First-principles data

crystal, case, theory, remark, result
"hydroxylated α-Al2O3(0001), with 15.3 bridging OH per nm²", "surface Al atom (bonded to 5 O; 1.4 Å below the adsorbate-free surface's top heavy atom; one of 2 alike) beside reacted TaBr5 (turned into Br5HOTa (with OH from the slab, with no bond to the surface)), coverage 0.73 per nm²", HSE06 ΔSCF on r2SCAN+rVV10 geometries, "its lab check passed, but had no case like this; its calibration, in a metal, may not carry over; other products may be lower", "Al 2p3/2 binding energy (referenced to the vacuum level of the adsorbate-free surface, calibrated to one measured line) 77.87 eV"
bare (111)-oriented aluminum surface, "surface Al atom (bonded to 7 Al, and to C of the adsorbate; 0.3 Å above the adsorbate-free surface's top heavy atom) beside the adsorbed product of the step RuCp2 → Ru(C5H5)* + C5H5*, surface coverage 0.91 nm⁻²", PBEsol ΔSCF on r2SCAN+rVV10 geometries, "its lab check passed, but had no case like this; the product may have lower forms", "Al 2p3/2 binding energy (referenced to the Fermi level, calibrated to one measured line) 73.02 eV; Al 2p3/2 relative binding energy (substrate line set to zero) 0.38 eV"
AlN(0001) with 0.75 F per top-layer Al atom, "surface Al atom (bonded to F and 3 N; 1.7 Å below the adsorbate-free surface's top heavy atom) beside intact adsorbed NH3, surface coverage 1.00 nm⁻²", HSE06 ΔSCF on r2SCAN+rVV10 geometries, "its lab check passed, but had no case like this; the slab has an unscreened polarization field; the slab's own field lowers the top's lines by roughly 0.55 eV against the substrate's; its calibration, in a metal, may not carry over; a bond of the surface opens", "Al 2p3/2 binding energy (referenced to the vacuum level of the adsorbate-free surface, calibrated to one measured line) 79.85 eV"